Computed values

According to B3LYP-D4/C-PCM with 12 explicit outer waters, the aqueous [VO₃F]²⁻ ion (four-coordinate tetrahedral, total spin 0) has an average vanadium–fluorine bond length of 1.833 Å, a d_avg(V=O) of 1.671 Å, a number of H-bonds donated by the solute to the outer waters of 0.00 and a number of hydrogen bonds donated to the solute by outer-shell water molecules of 8.
At the B3LYP-D4/C-PCM with 12 explicit outer waters level, the aqueous [VF₆]⁻ ion (oct., spin mult. 1) shows an average vanadium–fluorine bond length of 1.784 Å, a number of H-bonds donated by the solute to the outer waters of 0.00 and a number of hydrogen bonds donated to the solute by outer-shell water molecules of 3.